With MACE-MPA-0 (machine-learned potential), we obtain for NbNiSn in F-43m a lowest zone-center optical phonon frequency (negative if imaginary) of 194.9 cm^-1.